When YSc<sub>2</sub>Zr (Amm2) is calculated with DFT (r2SCAN), the E<sub>form</sub> is 0.09 eV/atom.